According to GGA-PBE, LuY3O6 in R3, No. 146 (remark: doubtful) has a reciprocal of the direction-averaged inverse hole effective mass of 2.008 mₑ.

At the GGA-PBEsol level, CaMgO2 in R-3m, No. 166 (+2% biaxial strain parallel to (11-20), zero out-of-plane strain) shows a reciprocal of the direction-averaged inverse hole effective mass of 0.858 mₑ, a strain energy per atom of 8.273 meV/atom and a mean in-plane stress (negative in compression) of 5.922 GPa.

According to GGA-PBE, SnSi5C6 in Cm, No. 8 (biaxially strained by -3% in the (001) plane) has a reciprocal of the direction-averaged inverse hole effective mass of 0.507 mₑ, a strain energy per atom of 34.75 meV/atom and a mean in-plane stress (negative in compression) of -17.33 GPa.

At the PBE+D3(BJ) level, Ba2LiNaSb2 in P-62m, No. 189 shows a reciprocal of the direction-averaged inverse hole effective mass of 0.215 mₑ.

According to GGA-PBEsol, a 2D sheet of MoWS4 (+1.5% uniaxial strain along the shortest lattice vector, other dimensions fixed) (remark: doubtful) has a reciprocal of the direction-averaged inverse hole effective mass of 0.481 mₑ.

At the GLLB-SC level, Bi2O3 in Fd-3m, No. 227 shows a reciprocal of the direction-averaged inverse hole effective mass of 5.283 mₑ.

According to DFT-LDA, Cu5AuI6 in P3m1, No. 156 has a reciprocal of the direction-averaged inverse hole effective mass of 0.400 mₑ.

At the PBE+D3(BJ) level, SbSBr in Pnma (-1% biaxial strain in the (010) plane) shows a reciprocal of the direction-averaged inverse hole effective mass of 0.658 mₑ, a strain energy per atom of 0.778 meV/atom and a mean in-plane stress (negative in compression) of -0.437 GPa.